First-principles data

| formula | symmetry | method | result |
|---|---|---|---|
| Y$_{5}$Cu$_{4}$In | P4/mmm, no. 123 | r²SCAN | unscreened plasma energy of free electrons 4.21 eV; least unscreened plasma energy over polarisations 3.68 eV; lowest plasmon 12.12 eV; plasmonic quality −ε1/ε2 at 633 nm 0.10; sunlight absorbed by an opaque piece 44 %; daylight through a 10 nm film 38 % |
| BaRh2GeP | I4mm | r²SCAN | states at the Fermi level per eV per atom of its element (Ba 5d) 0.48; states at the Fermi level per eV per atom of its element (Rh 4d) 0.34; states at the Fermi level per eV per atom of its element (Ge 4s) 0.028; states at the Fermi level per eV per atom of its element (Ge 4p) 0.30; states at the Fermi level per eV per atom of its element (P 3p) 0.25 |
| V$_{12}$RhPt$_{3}$ | Pmmm, no. 47 | r²SCAN | largest spin moment within a sphere 0.85 μB |
| CeSc$_{2}$I$_{6}$ | C2/m, no. 12 | r2SCAN+rVV10 | field gradient Vzz (Sc) 1.34 ×10²¹ V/m²; field gradient's asymmetry (Sc) 0.49; quadrupole coupling size (Sc) 7.15 MHz; highest NQR line (Sc) 1.49 MHz |
| BaCuScTeSe$_{2}$ | Cmcm, no. 63 | r2SCAN+rVV10 | band centre from the valence band top (filled shells, Te 5s) -11.47 eV; electrons per atom (filled shells, Te 5p) 4.9; band centre from the valence band top (filled shells, Te 5p) -3.08 eV; electrons per atom (filled shells, Se 4p) 5.0; band centre from the valence band top (filled shells, Se 4p) -3.12 eV |
| EuPt$_{4}$Hg | F$\bar{4}$3m, no. 216 | r²SCAN | net magnetic moment 0.0 μB per atom |
| Rb2KPa3S8 | R3m | r2SCAN+rVV10 | formation energy -1.7 eV per atom |
| Ti$_{4}$GeC$_{3}$ MAX phase | - | r²SCAN | elastic constant (C11) 413 GPa; elastic constant (C12) 99.7 GPa; elastic constant (C13) 102 GPa; elastic constant (C33) 374 GPa; elastic constant (C44) 154 GPa |
| Zr$_{3}$Ru$_{2}$IrGa$_{3}$ | P$\bar{6}$2m, no. 189 | r²SCAN | plasma frequency 3.40 eV; rms Fermi velocity 3.53 ×10⁵ m/s; resistivity times mean free path 16.1 ×10⁻¹⁶ Ω m²; lowest plasma frequency 2.94 eV; highest plasma frequency 4.18 eV; resistivity times mean free path along best axis 11.1 ×10⁻¹⁶ Ω m² |
| NbVS$_{5}$ | P2$_{1}$/m, no. 11 | r2SCAN+rVV10 | log moment slope with log volume 0.19; hydrostatic bulk modulus 34.4 GPa |
| MnSeO$_{4}$·5H$_{2}$O | P$\bar{1}$, no. 2 | r2SCAN+U+rVV10 | nearest neighbours (H–O) 0.97 Å; nearest neighbours (Se–O) 1.64 Å; nearest neighbours (Mn–O) 2.11 Å |
| EuGaGe | P6$_{3}$/mmc, no. 194 | r²SCAN | elastic constant (C11) 131 GPa; elastic constant (C12) 34.8 GPa; elastic constant (C13) 31.9 GPa; elastic constant (C33) 67.3 GPa; elastic constant (C44) 50.6 GPa |
| Mg5Sn2Ge2 | Cmce | r²SCAN | unscreened plasma energy of free electrons 4.22 eV; least unscreened plasma energy over polarisations 0.95 eV; lowest plasmon 13.73 eV; plasmonic quality −ε1/ε2 at 633 nm 0.07; sunlight absorbed by an opaque piece 36 %; daylight through a 10 nm film 13 % |
| IrPt$_{3}$Si$_{4}$ | Pm, no. 6 | r²SCAN | permittivity at 633 nm (ε1) 13; permittivity at 633 nm (ε2) 12 |
| La$_{3}$Y$_{2}$In$_{3}$ | Immm, no. 71 | r²SCAN | width of hyperbolic range 0.00 eV; mean interband ε2 from 800 to 2500 nm 33 |
| Cu$_{5}$Zn$_{2}$Ga$_{2}$ | C2/m, no. 12 | r²SCAN | interband ε2 (3 eV) 12; interband ε2 (5 eV) 6.3 |
| La$_{5}$Mg$_{2}$Ru$_{3}$ | I2$_{1}$3, no. 199 | r²SCAN | interband ε2 (0.5 eV) 64; interband ε2 (0.75 eV) 45; interband ε2 (1 eV) 36; interband ε2 (1.25 eV) 30; interband ε2 (1.5 eV) 33; interband ε2 (2 eV) 26 |
| MgZn$_{3}$Te$_{4}$ | I$\bar{4}$2m, no. 121 | r2SCAN+rVV10 | gap slope with pressure 87.0 meV/GPa; calculated gap slope with log volume -4.20 eV; calculated least direct gap slope with log volume -4.20 eV; hydrostatic bulk modulus 48.3 GPa |
| MgIn$_{3}$Ga$_{4}$ | C2/m, no. 12 | r²SCAN | electrons per atom (filled shells, Ga 4p) 2.0; band centre from the Fermi level (filled shells, Ga 4p) -3.68 eV |
| Hf$_{3}$Zr$_{3}$CoGa$_{2}$ | P$\bar{6}$2m, no. 189 | r²SCAN | formation energy -0.4 eV per atom |
| KHgIn3 | I4mm | r²SCAN | states at the Fermi level per eV per atom of its element (Hg 5d) 0.023; states at the Fermi level per eV per atom of its element (In 5s) 0.077; states at the Fermi level per eV per atom of its element (In 5p) 0.55 |
| Hf$_{2}$TaPt$_{9}$ | P4/mmm, no. 123 | r²SCAN | resistivity times mean free path along worst axis 41.8 ×10⁻¹⁶ Ω m² |
| SrAl$_{2}$S$_{4}$ | Cccm, no. 66 | r²SCAN | electron density of states mass 1.0 m_e; effective density of conduction states at 300 K 2.7e+19 per cm³; distance to the next conduction band 0.20 eV; hole mass 1.1 m_e; hole density of states mass 3.0 m_e; effective density of valence states at 300 K 1.3e+20 per cm³ |
| BaSrZn2 | P4/mmm | r²SCAN | volume 32 Å³ per atom |
| KEuBr$_{3}$ | R$\bar{3}$, no. 148 | HSE | calculated band gap 3.3 eV |
| Ca2Os2Si2C | C2/m | r²SCAN | volume 17 Å³ per atom |
| La$_{2}$MgIr$_{3}$Ge$_{4}$ | P$\bar{4}$m2, no. 115 | r²SCAN | shear modulus 46.0 GPa; Young's modulus 124 GPa; Poisson ratio 0.34; density 9.98 g/cm³; hydrostatic bulk modulus 130 GPa; universal anisotropy index 0.40 |
| Sc4TaRh5 | P4/mmm | r²SCAN | elastic constant (C11) 211 GPa; elastic constant (C12) 99.0 GPa; elastic constant (C13) 137 GPa; elastic constant (C33) 176 GPa; elastic constant (C44) 59.4 GPa; elastic constant (C66) 54.3 GPa |
| LaBiCl$_{6}$ | C2/m, no. 12 | r2SCAN+rVV10 | calculated least direct gap with spin-orbit coupling 3.08 eV |
| Rb3NdAc2O6 | C2/m | r²SCAN | mean Bader basin volume (Rb) 25.9 Å³; mean Bader basin volume (Nd) 17.7 Å³; mean Bader basin volume (Ac) 22.7 Å³; mean Bader basin volume (O) 17.6 Å³ |
| PbBOF3 | P21/c | r2SCAN+rVV10 | energy above hull 0.0 meV/atom; cohesive energy 5.24 eV/atom; density 6.91 g/cm³; formation energy with spin-orbit coupling -2.695 eV/atom |
| Sc$_{6}$SeS$_{5}$ | C2/m, no. 12 | r²SCAN | plasma frequency 4.15 eV; rms Fermi velocity 5.05 ×10⁵ m/s; resistivity times mean free path 15.5 ×10⁻¹⁶ Ω m²; lowest plasma frequency 3.36 eV; highest plasma frequency 4.64 eV; resistivity times mean free path along best axis 12.8 ×10⁻¹⁶ Ω m² |